| Crystal | Method | Remark | Work of separation [J/m2] |
|---|---|---|---|
| hexagonal NbN (10-10)/hexagonal Na3Sb (0001) stack | r2SCAN+rVV10 | this method failed a lab check: work of separation | 0.67 |